Within HSE06, a pair made of a Ti substitutional on In and a Zn substitutional on In in bixbyite In$_{2}$O$_{3}$ (space group Ia$\bar{3}$, cubic) (charge +1, spin 1/2, on the In site with 6 O at a mean 2.19 Å and the In site with 6 O at a mean 2.19 Å, about C1 symmetry, nucleus: In with 6 O at 2.12 to 2.26 Å, 2.26 Å from the atom with the most spin) (remark: a lower, rearranged state exists) is found to have a quadrupole coupling eQVzz/h of ¹¹⁵In of 175 MHz, a field-gradient asymmetry η of 0.51, a net spin on the atom (in its Voronoi cell) of -0.005 electrons, a net s spin on the atom (in its PAW sphere) of -0.002 electrons, a net p spin on the atom (in its PAW sphere) of -0.005 electrons and a net d spin on the atom (in its PAW sphere) of -0.001 electrons.
A pair made of an Al substitutional on Zn and a Li substitutional on Zn in InGaZnO$_{4}$ (space group P2/m, monoclinic) (Ga and Zn ordered in rows, charge +1, spin 1/2, about C1 symmetry, nucleus: In with 6 O at 2.15 to 2.26 Å, 3.12 Å from the atom with the most spin) was studied in HSE06, where its quadrupole coupling eQVzz/h of ¹¹⁵In equals 206 MHz, its field-gradient asymmetry η equals 0.54, its net spin on the atom (in its Voronoi cell) equals -0.003 electrons, its net s spin on the atom (in its PAW sphere) equals -0.001 electrons and its net p spin on the atom (in its PAW sphere) equals -0.002 electrons.